Computed values

formula	symmetry	case	functional	result
orthorhombic W3Mo3Ta2	Pmmn	superlattice, 2/2 stacking	r²SCAN	mass per unit volume 15.38 g/cc; avg. NN distance rNN 2.757 angstrom; lattice parameter a 4.513 angstrom; unit-cell parameter b 6.375 angstrom; c-axis lattice parameter 9.018 angstrom; mean bond length at the Mo site for 8-fold coordination 2.760 angstrom
orthorhombic Al2In2PNSb2	Pmm2	superlattice, 1/1 stacking	r²SCAN	mass per unit volume 4.980 g/cc; avg. NN distance rNN 2.403 angstrom; lattice parameter a 3.932 angstrom; unit-cell parameter b 4.170 angstrom; c-axis lattice parameter 11.63 angstrom; mean bond length at the P site for 4-fold coordination 2.481 angstrom
AgGa3AsPSe2	Pmm2	1 + 1 superlattice	HSE	mass per unit volume 5.176 g/cc; avg. NN distance rNN 2.444 angstrom; lattice parameter a 3.949 angstrom; unit-cell parameter b 3.952 angstrom; c-axis lattice parameter 11.94 angstrom; mean bond length at the As site for 4-fold coordination 2.439 angstrom
monoclinic SnPb2MgSe2S2	Cm	superlattice, 1/1 stacking	HSE	mass per unit volume 6.409 g/cc; avg. NN distance rNN 2.785 angstrom; lattice parameter a 13.79 angstrom; unit-cell parameter b 4.122 angstrom; c-axis lattice parameter 7.229 angstrom; interaxial angle β in the conventional cell 100.5 °